r2SCAN+rVV10 run on H/Ru(0001) (1 ML, fcc hollow), surface Ru atom (bonded to 4 H and 9 Ru, and to Al of the adsorbate; 0.2 Å above the adsorbate-free surface's top heavy atom; one of 2 alike) beside intact adsorbed AlH3(NMe3), coverage 0.99 per nm² finished: shortest bond length Ru-H = 1.66 Å, longest bond length Ru-H = 1.90 Å, shortest bond length Ru-Ru = 2.71 Å, longest bond length Ru-Ru = 2.84 Å, bond length Ru-Al (to the adsorbate) = 2.59 Å
r2SCAN molecular dynamics run on initially bare β-Si3N4(10-10), then modified (added HF: 0.8 per nm²), recoil ejection of SiF from the surface, kick along the outward normal to the group SiF as a whole, which has 3 Si-N bonds to the surface and whose Si lies 1.58 Å below the highest atom, 1.32 nm² cell at 0 K, one trajectory after a recoil of 15.37 eV finished: magnetic moment within the SiF's atomic spheres (at 6.87 fs) = 0.00 μB, magnetic moment within the SiF's atomic spheres (at 14.23 fs) = 0.00 μB, magnetic moment within the SiF's atomic spheres (at 24.31 fs) = 0.29 μB, magnetic moment within the SiF's atomic spheres (at 37.81 fs) = 0.00 μB, magnetic moment within the SiF's atomic spheres (at 52.81 fs) = 0.00 μB, magnetic moment within the SiF's atomic spheres (at 72.31 fs) = 0.16 μB
r²SCAN run on Pd2Si [P-62m, No. 189], one C atom captured by the Pd monovacancy, the lowest of the inequivalent Pd sites, C next to 2 Si and 2 Pd (remark: not checked against measurements) finished: binding energy of interstitial C to the vacancy (positive if they attract, without zero-point energy) = 0.24 eV, binding energy of interstitial C to the vacancy (positive if they attract, with zero-point energy) = 0.24 eV
B3LYP-D4/C-PCM run on third first-order saddle point for HF2⁻-induced rupture of the Si-Si bond in a SiH2(SiH3)-SiH3 cluster representing silicon, in aqueous solution, 2 further explicit waters, etchant at 1 mol/L, associative path; at this point: Si-O forms and 2 H transfers finished: Si-Si distance (bond to the leaving group) = 4.023 Å, magnitude of the imaginary frequency = 569 cm-1, Si-O distance (forming bond) = 2.514 Å, angle between the forming bond and the bond to the leaving group = 100 degrees